Simulation summary

At the RPBE on rescaled r2SCAN geometries level, an unsupported (111) film with a thickness of 1.19 nm, made of W (#229) (13 monolayers, 300 K, transport along [10-1]) (remark: not checked against measurements) shows a ballistic conductance normalised to width of 7.37 G₀/nm, a ballistic conductance per unit cross-sectional area of 0.476 ×10¹⁵ S/m², a ratio of ballistic conductance per cross-sectional area to that of the bulk of 0.580 and a conductivity ratio σ/σ_bulk assuming equal, constant relaxation times of 0.247. At the PBEsol on rescaled r2SCAN geometries level, an unsupported (100) film with a thickness of 1.1 nm, made of Al2Cu (#140) (11 atomic layers, symmetric Al termination, as-cut d12 = 1.09 Å to the subsurface Al layer, T = 300 K, I ∥ [001]) (remark: not checked against measurements) shows a width-normalised ballistic conductance for a chemical potential shift of -0.2 eV of 15.4 G₀/nm, a width-normalised ballistic conductance for a chemical potential shift of -0.1 eV of 15.5 G₀/nm, a width-normalised ballistic conductance for a chemical potential shift of +0.1 eV of 14.6 G₀/nm and a width-normalised ballistic conductance for a chemical potential shift of +0.2 eV of 14.5 G₀/nm. At the r2SCAN on rescaled PBEsol geometries level, a free-standing 1.39 nm thick (0001) film of Co (P63/mmc) (7 atomic layers, 300 K, current along [11-20]) (remark: not checked against measurements) shows a ballistic conductance normalised to width of 20.1 G₀/nm, a ballistic conductance per unit cross-sectional area of 1.11 ×10¹⁵ S/m², a ratio of ballistic conductance per cross-sectional area to that of the bulk of 1.05, a conductivity ratio σ/σ_bulk assuming equal, constant relaxation times of 1.10 and a G↑/(G↑ + G↓) in the ballistic limit (↑ = majority spin) of 51 %. At the RPBE on rescaled r2SCAN geometries level, an unsupported (110) film with a thickness of 1.24 nm, made of CoSi (#198) (T = 300 K, J ∥ [1-10], thickness 24 atomic layers, Si outermost on both faces, cuts 0.58 Å above the Co/Si layer beneath) (remark: not checked against measurements; functionals differ widely on its moments) shows a ballistic conductance normalised to width of 3.59 G₀/nm, a ballistic conductance per unit cross-sectional area of 0.221 ×10¹⁵ S/m², a ratio of ballistic conductance per cross-sectional area to that of the bulk of 2.92, a conductivity ratio σ/σ_bulk assuming equal, constant relaxation times of 2.18 and a G↑/(G↑ + G↓) in the ballistic limit (↑ = majority spin) of 63 %. At the PBEsol on rescaled r2SCAN geometries level, an unsupported (111) film with a thickness of 0.67 nm, made of Ir (#225) (thickness: 3 atomic layers, top-side adsorbate: ordered H at 7.8 atoms/nm², temperature: 300 K, transport direction: [1-21]) (remark: not checked against measurements) shows a ballistic conductance normalised to width of 13.6 G₀/nm, a ballistic conductance per unit cross-sectional area of 1.59 ×10¹⁵ S/m², a ratio of ballistic conductance per cross-sectional area to that of the bulk of 0.784, a conductivity ratio σ/σ_bulk assuming equal, constant relaxation times of 0.634 and a fraction of the adsorbate-free film's ballistic conductance along the same lattice direction of 0.763. According to r2SCAN meta-GGA, an unsupported (100) film with a thickness of 0.83 nm, made of IrSi (#62) (9-atomic-layer slab, both surfaces Si-terminated, unrelaxed spacing of 1.00 Å to the subsurface Ir layer, T = 300 K, transport along [010]) (remark: not checked against measurements) has a ballistic conductance normalised to width of 6.04 G₀/nm, a ballistic conductance per unit cross-sectional area of 0.562 ×10¹⁵ S/m², a ratio of ballistic conductance per cross-sectional area to that of the bulk of 0.826 and a conductivity ratio σ/σ_bulk assuming equal, constant relaxation times of 0.568. At the r2SCAN meta-GGA level, an unsupported (110) film with a thickness of 4.01 nm, made of Mo (#229) (18 monolayers, 300 K, transport along [001]) (remark: not checked against measurements) shows a width-normalised ballistic conductance for a chemical potential shift of -0.2 eV of 60.3 G₀/nm, a width-normalised ballistic conductance for a chemical potential shift of -0.1 eV of 61.9 G₀/nm, a width-normalised ballistic conductance for a chemical potential shift of +0.1 eV of 66.5 G₀/nm and a width-normalised ballistic conductance for a chemical potential shift of +0.2 eV of 70.1 G₀/nm. According to RPBE on rescaled r2SCAN geometries, an unsupported (100) film with a thickness of 0.77 nm, made of NiSi (#62) (12-atomic-layer slab, both surfaces Si-terminated, unrelaxed spacing of 0.87 Å to the subsurface Ni layer, T = 300 K, transport along [001]) (remark: not checked against measurements) has a width-normalised ballistic conductance for a chemical potential shift of -0.2 eV of 4.92 G₀/nm, a width-normalised ballistic conductance for a chemical potential shift of -0.1 eV of 4.71 G₀/nm, a width-normalised ballistic conductance for a chemical potential shift of +0.1 eV of 3.73 G₀/nm and a width-normalised ballistic conductance for a chemical potential shift of +0.2 eV of 4.18 G₀/nm. According to r2SCAN meta-GGA, an unsupported (110) film with a thickness of 1.82 nm, made of AlNi (#221) (thickness: 9 atomic layers, top-side adsorbate: ordered H at 8.6 atoms/nm², temperature: 300 K, transport direction: [001]) (remark: not checked against measurements) has a ballistic conductance normalised to width of 18.4 G₀/nm, a ballistic conductance per unit cross-sectional area of 0.784 ×10¹⁵ S/m², a ratio of ballistic conductance per cross-sectional area to that of the bulk of 0.794, a conductivity ratio σ/σ_bulk assuming equal, constant relaxation times of 0.615 and a fraction of the adsorbate-free film's ballistic conductance along the same lattice direction of 0.803. At the PBEsol + non-self-consistent spin-orbit coupling on rescaled r2SCAN geometries level, an unsupported (10-10) film with a thickness of 0.84 nm, made of MoP (#187) (6 atomic layers thick, different top and bottom surfaces, ordered adsorption of N (9.7 atoms/nm²) on the P-terminated top only, conduction along [1-210] at 300 K) (remark: not checked against measurements) shows a ballistic conductance normalised to width of 5.52 G₀/nm, a ballistic conductance per unit cross-sectional area of 0.512 ×10¹⁵ S/m², a ratio of ballistic conductance per cross-sectional area to that of the bulk of 0.816, a conductivity ratio σ/σ_bulk assuming equal, constant relaxation times of 0.651 and a fraction of the adsorbate-free film's ballistic conductance along the same lattice direction of 0.699. At the r2SCAN meta-GGA level, an unsupported (111) film with a thickness of 1.24 nm, made of Cu (#225) (6 monolayers, 300 K, transport along [1-21]) (remark: not checked against measurements) shows a ballistic conductance normalised to width of 18.0 G₀/nm, a ballistic conductance per unit cross-sectional area of 1.13 ×10¹⁵ S/m², a ratio of ballistic conductance per cross-sectional area to that of the bulk of 0.999 and a conductivity ratio σ/σ_bulk assuming equal, constant relaxation times of 0.983. At the r2SCAN meta-GGA level, an unsupported (100) film with a thickness of 0.44 nm, made of Ru2Si (#62) (10-atomic-layer slab, both surfaces Ru-terminated, unrelaxed spacing of 0.18 Å to the subsurface Si layer, T = 300 K, transport along [010]) (remark: not checked against measurements; magnetic here, unlike the bulk, perhaps spuriously; functionals differ widely on its moments; a lower magnetic state may have been missed) shows a ballistic conductance normalised to width of 3.91 G₀/nm, a ballistic conductance per unit cross-sectional area of 0.690 ×10¹⁵ S/m², a ratio of ballistic conductance per cross-sectional area to that of the bulk of 0.915, a conductivity ratio σ/σ_bulk assuming equal, constant relaxation times of 0.795 and a G↑/(G↑ + G↓) in the ballistic limit (↑ = majority spin) of 42 %.